Crystal & Space group & Theory & Remark & Result & lab value \\
\hline
CrF3 & R-3c & r²SCAN+U & - & largest atomic moment 2.41 μB; magnetisation 0.00 T; lead of parallel spins over the best other order -20 meV per magnetic atom & CrF3 (rhombohedral VF3 type, R-3c): ordered moment = 3 μB (for Cr, neutron diffraction) \\
Ti3Mn2FeN & Fd-3m & PBEsol & - & largest atomic moment 1.04 μB; magnetisation 0.31 T; size of the spin polarisation at Fermi level 39 %; lead of parallel spins over the best other order 10 meV per magnetic atom & - \\
MoFePt$_{2}$ & I4/mmm, No. 139 & r2SCAN & - & largest atomic moment 3.08 μB; magnetisation 0.40 T; size of the spin polarisation at Fermi level 30 %; lead of parallel spins over the best other order 104 meV per magnetic atom & - \\
Cu$_{4}$NiO$_{5}$ & C2/c, No. 15 & r²SCAN+U & - & largest atomic moment 1.63 μB; magnetisation 0.00 T; lead of parallel spins over the best other order -11 meV per magnetic atom & - \\
Hf$_{3}$V$_{8}$Cr & P3m1, No. 156 & r2SCAN & - & largest atomic moment 2.09 μB; magnetisation 0.26 T; size of the spin polarisation at Fermi level 20 % & - \\
LiCa$_{6}$Ni$_{5}$N$_{6}$ & P2/m, No. 10 & PBEsol & - & largest atomic moment 0.57 μB; magnetisation 0.00 T; size of the spin polarisation at Fermi level 0.00 %; lead of parallel spins over the best other order -5 meV per magnetic atom & - \\
RuIr$_{2}$O$_{7}$ & Immm, No. 71 & r²SCAN+rVV10 & the magnetic order is undecided & largest atomic moment 0.25 μB; magnetisation 0.00 T; size of the spin polarisation at Fermi level 0.00 %; lead of parallel spins over the best other order -1 meV per magnetic atom & - \\
TiGeRuO$_{6}$ & P2$_{1}$, No. 4 & r2SCAN & - & largest atomic moment 1.03 μB; magnetisation 0.00 T & - \\
Ta$_{8}$Fe$_{16}$Zn$_{3}$Ge$_{5}$ & P4/mmm, No. 123 & r2SCAN & - & largest atomic moment 1.91 μB; magnetisation 0.00 T; size of the spin polarisation at Fermi level 0.00 % & - \\
TiVN2 & P4/nmm & r2SCAN & - & largest atomic moment 1.34 μB; magnetisation 0.00 T; size of the spin polarisation at Fermi level 0.00 %; lead of parallel spins over the best other order -152.9 meV per magnetic atom & - \\
Cr$_{4}$Si$_{3}$ & P2/m, No. 10 & r2SCAN & the magnetic order is undecided & largest atomic moment 2.64 μB; magnetisation 0.00 T; size of the spin polarisation at Fermi level 0.00 %; lead of parallel spins over the best other order -29 meV per magnetic atom & - \\
CoMn$_{2}$O$_{5}$ & P-1, No. 2 & r²SCAN+U & - & largest atomic moment 2.57 μB; magnetisation 0.42 T; lead of parallel spins over the best other order -50 meV per magnetic atom & - \\